Ge (Fd-3m), arsenic impurity on a germanium site at a pure-edge Lomer dislocation, Burgers vector 1/2⟨110⟩, line along ⟨110⟩, glide plane (001), core structure: 5/7 ring, one defect per 16.1 Å of line by r²SCAN (remark: the crystal between the cell's cores is strongly sheared) → dNN(As) at the dislocation core, q = +1 2.40 Å, Löwdin atomic charge of As at the dislocation core (defect charge state +1) 0.11 e, separation between the most favourable binding site and the centre of the dislocation core in charge state +1 4.5 Å, percentage excess in Voronoi volume, in the pristine core, at its preferred site in charge state +1 -10.7 %